Calculated properties

F_O in amorphous In-Ga-Zn-O (In:Ga:Zn = 3:2:1), at an O site originally bonded to Ga at 1.88 Å, Zn at 2.15 Å, In at 2.17 Å, Ga at 2.25 Å by r²SCAN (remark: a learned potential made the glass; not checked against measurements; one site in one model) => transition level below conduction band (+1/-1) -0.56 eV
amorphous indium-zinc oxide (2:1 In:Zn), Zn atom (bonded to 4 O at 1.93 to 2.01 Å), sample 1, generated by quenching, no defect introduced by r²SCAN (remark: such values missed their lab check; a learned potential made the glass; the sign means little, as η is near 1) => quadrupole coupling C_Q of ⁶⁷Zn -18.2 MHz, field-gradient asymmetry η 0.91
gaseous TaFCl2⁻, doublet, anion of: dichlorofluorotantalum by r²SCAN-D4//ωB97X-D3(BJ) => electronic energy of the quartet relative to the doublet 0.10 eV
the gas-phase reaction GeCl2(py) → GeCl2 + pyridine, py: pyridine by a collision-limit estimate on ωB97M(2)//PBE0-D3(BJ) (remark: not checked against measurements) => log10 of an upper bound on the high-pressure rate constant in s⁻¹ (200 °C) 7.5, log10 of an upper bound on the high-pressure rate constant in s⁻¹ (300 °C) 9.3, log10 of an upper bound on the high-pressure rate constant in s⁻¹ (400 °C) 10.7
SiO2 (amorphous, OH surface density 4.1/nm²), etch step (*O)3Si(OH) + H2O(g) + NH3(g) → (*O)2Si(OH)2 + *OH + NH3(g) (H2O breaking the Si-O back bond, with NH3 as the proton's relay), reacting Si initially has O nearest neighbors at 1.59, 1.62, 1.64 and 1.65 Å and loses its bond to the one at 1.62 Å, 1.45 nm² cell by HSE06-D3(BJ)//r²SCAN+rVV10 with a CCSD(T) cluster correction (remark: not checked against measurements; one patch of a glass that a learned potential made; one site of one small amorphous model; the surface is metastable, as it has a lower form) => co-adsorption energy of both molecules before reaction (negative if bound) -1.48 eV, reaction energy (from the separated reactants to the separated products) 0.27 eV, reaction energy (from the separated reactants to the adsorbed products, before desorption) -0.48 eV
cubic TaN (#225), under (001)[110] shear, all other stress components relaxed by PBEsol (remark: in r2SCAN the structure is unstable, or nearly so, even before it's strained) => true shear stress (at 35% shear strain) 24.3 GPa, true shear stress (at 38.5% shear strain) 27.2 GPa, true shear stress (at 42% shear strain) 28.3 GPa, true shear stress (at 43.8% shear strain) 27.8 GPa, true shear stress (at 45.5% shear strain) -2.76 GPa
wurtzite AlN with Sc on 16.7% of the cation sites, (0001) film at +3% biaxial strain, one quasi-random Al40Sc8N48 cell, uniform polarization reversal through the layered hexagonal structure by r²SCAN (remark: the same calculation in r2SCAN+rVV10 missed its lab check; real films switch at far lower fields) => intrinsic coercive field from the path's steepest slope (forward) 17.4 MV/cm, intrinsic coercive field from the path's steepest slope (backward) 17.5 MV/cm
m-ZrO2(-111) hydroxylated with 4.5 bridging OH nm⁻², inhibitor layer of pyridine (bound by pyridine → pyridine*), 1.33 nm² surface unit cell by HSE06-D3(BJ)//r²SCAN+rVV10 (remark: r2SCAN+rVV10 missed its lab check on layers' densities and losses; this layer may not form) => reaction energy per added molecule (from 0 to 0.8 per nm²) -1.26 eV, reaction energy per added molecule (from 0.8 to 1.5 per nm²) -1.37 eV, reaction energy per added molecule (from 1.5 to 2.3 per nm²) -1.31 eV, reaction energy per added molecule (from 2.3 to 3 per nm²) -1.38 eV, reaction energy per added molecule (from 3 to 3.8 per nm²) -1.07 eV, reaction energy per added molecule (from 3.8 to 4.5 per nm²) -0.63 eV